Computed values

| crystal | system | theory | result |
|---|---|---|---|
| wurtzite gallium(III) nitride | iron atom occupying a gallium lattice site neighboring a lithium interstitial defect, charge 0, spin 2, about Cs symmetry | hybrid DFT (HSE06) | total spin population on the Fe atoms 3.63 electrons; total spin population on the Ga atoms 0.07 electrons; total spin population on the Li atoms 0.00 electrons; total spin population on the N atoms 0.30 electrons |
| monoclinic gallia | iron atom occupying a gallium lattice site neighboring a lithium atom occupying a gallium lattice site, charge +1, spin 3, on the Ga site with 4 O at a mean 1.84 Å and the Ga site with 6 O at a mean 2.00 Å, about C1 symmetry | hybrid DFT (HSE06) | total spin population on the Fe atoms 3.56 electrons; total spin population on the Ga atoms -0.01 electrons; total spin population on the Li atoms 0.00 electrons; total spin population on the O atoms 2.45 electrons |